With HSE06, we obtain for a Zn atom (bonded to 3 O at 2.01 to 2.15 Å and 1 In at 2.65 Å; 1.7 Å from the defect's centre; 0.1 Å into the amorphous In3GaZn2O8 from the interface) at an O vacancy (charge 0; 0.4 Å into the amorphous HfO2 from the interface) in a stack of HfO₂ on In₃GaZn₂O₈ (both amorphous) (remark: one small model of the interface) a q_IAO(Zn) in the ground state of 1.36 e.